According to r2SCAN+rVV10, the point defect Co$_{Cu}$ in 3R-copper(I) aluminate (1 in 16) (remark: doubtful: it includes the strain energy of another functional's geometry) has a substitutional energy of 0.50 eV.
At the rev-vdW-DF2 level, W substituting for Hf (14-fold site) in Hf6BGe2 [P31m] (1 in 18) (remark: doubtful: it includes the strain energy of another functional's geometry) shows a substitutional energy of 0.43 eV.
According to DFT-r2SCAN, the point defect Sn$_{Pb}$ (site 2 of 2) in lead titanium oxide (PbTiO$_3$) [C2/c] (1 in 8) (remark: doubtful: it includes the strain energy of another functional's geometry) has a substitutional energy of 0.00 eV.
At the DFT-r2SCAN level, the point defect Sn$_{Tl}$ in KTlSe$_3$ [Cmc2$_1$] (1 in 8) (remark: doubtful) shows a substitutional energy of 0.84 eV.
At the DFT-HSE06 level, the point defect P$_{Ge}$ in Si$_7$C$_5$Ge$_2$ [Imm2] (1 in 4) shows a substitutional energy of -0.96 eV.
At the DFT-HSE06 level, the point defect P$_{B}$ in AlB2-type tantalum diboride [P6/mmm] (1 in 16) shows a substitutional energy of 4.19 eV.
According to DFT-r2SCAN, the point defect Sr$_{Rb}$ in RbNa$_2$Au$_3$Bi$_2$ [R-3m] (1 in 4) has a substitutional energy of -0.38 eV.
At the DFT-PBEsol level, the point defect Be$_{Cd}$ in wurtzite cadmium telluride (1 in 18) shows a substitutional energy of 0.35 eV.
At the DFT-r2SCAN level, a vanadium dopant on an In site in chalcopyrite silver indium diselenide (1 in 8) shows a substitutional energy of -0.02 eV.
At the DFT-r2SCAN level, the point defect Si$_{C}$ in Hf$_2$ZnC [P6$_3$/mmc] (1 in 8) shows a substitutional energy of 3.28 eV.
At the SevenNet-l3i5 (machine-learned potential) level, Al substituting for Ga in Sc4RhPd2Ga [R-3m] (1 in 4) shows a substitutional energy of 0.29 eV.
At the AM05 level, the point defect In$_{Mg}$ (site 1 of 2) in Mg$_2$PbMnO$_6$ [R3] (1 in 8) (remark: doubtful: it includes the strain energy of another functional's geometry) shows a substitutional energy of 2.41 eV.
At the DFT-HSE06 level, the point defect Sn$_{Cu}$ in Cu$_2$Al$_3$ [P-3m1] (1 in 12) (remark: doubtful: it includes the strain energy of another functional's geometry) shows a substitutional energy of 2.83 eV.
At the DFT-r2SCAN level, the point defect Sr$_{Ba}$ (8-fold site) in tribarium silicate (Ba$_3$SiO$_5$) [I4/mcm] (1 in 12) shows a substitutional energy of -0.17 eV.
According to TM, Pb substituting for Ta in TaMnIr2 [P4/mmm] (1 in 8) (remark: doubtful: it includes the strain energy of another functional's geometry) has a substitutional energy of 2.93 eV.
According to r2SCAN+SOC, the point defect Sb$_{Si}$ in SrAl$_3$Si [I4mm] (1 in 5) has a substitutional energy of 0.14 eV.
At the OFR2 level, the point defect Ge$_{Sn}$ in α-stannous oxide [P4/nmm] (1 in 16) (remark: doubtful: it includes the strain energy of another functional's geometry) shows a substitutional energy of 0.57 eV.
At the PET-OMat-S (machine-learned potential) level, the point defect Zn$_{In}$ in AuInSn [F-43m] (1 in 8) shows a substitutional energy of 0.08 eV.
According to DFT-PBEsol, a zinc-on-iridium substitution (4-fold site) in B$_2$CuIr$_5$Mg$_2$ [#127] (1/20 substitution) (remark: doubtful) has a substitutional energy of 0.84 eV.
According to SCAN+rVV10, Ba substituting for Sr in SrHfO3 [Pnma] (1 in 8) (remark: doubtful: it includes the strain energy of another functional's geometry) has a substitutional energy of 0.17 eV.
According to DFT-PBEsol, the point defect Hf$_{W}$ in WAl$_5$ [P6$_3$22] (1 in 6) has a substitutional energy of -0.02 eV.
At the DFT-r2SCAN level, the point defect Sn$_{Te}$ in Ga$_2$Se$_2$Te [I4$_1$md] (1 in 8) shows a substitutional energy of 1.84 eV.
According to DFT-PBEsol, the point defect Ba$_{K}$ in KAcCl$_4$ [P4/mmm] (1 in 4) has a substitutional energy of 0.36 eV.
According to DFT (LDA), Ga substituting for Ti in Zn2TiO4 [P4322] (1 in 4) (remark: doubtful: it includes the strain energy of another functional's geometry) has a substitutional energy of 5.12 eV.
According to DFT-PBEsol, the point defect Sr$_{Ba}$ (5-fold site) in Ba$_5$Al$_5$Si [P-6m2] (1 in 15) has a substitutional energy of -0.05 eV.
At the DFT-HSE06 level, the point defect Zn$_{Ga}$ in V$_2$RhGa [I4/mmm] (1 in 8) shows a substitutional energy of 0.95 eV.
At the MACE-MPA-0 (machine-learned potential) level, the point defect Cu$_{Fe}$ (site 2 of 6) in MnFe$_9$CoPt [P4mm] (1 in 18) shows a substitutional energy of 0.67 eV.
According to DFT-r2SCAN, the point defect S$_{P}$ in Ba$_2$P [Cmce] (1 in 8) has a substitutional energy of -1.62 eV.
According to vdW-DF3-opt2, the point defect Ba$_{Sr}$ in SrZnF$_4$ [C2/c] (1 in 4) has a substitutional energy of 0.39 eV.
According to DFT-r2SCAN, the point defect N$_{O}$ (site 1 of 4) in YIrO$_4$ [P2$_1$/c] (1 in 32) has a substitutional energy of 3.96 eV.
At the BEEF-vdW level, the point defect Pd$_{Pt}$ in V$_7$Pt [Im-3m] (1 in 4) (remark: doubtful: it includes the strain energy of another functional's geometry) shows a substitutional energy of 1.28 eV.
At the PET-OMat-S (machine-learned potential) level, the point defect Sb$_{Sn}$ (site 1 of 3) in TiFe$_6$Sn$_6$ [P6/mmm] (1 in 18) (remark: not the ground state) shows a substitutional energy of 0.10 eV.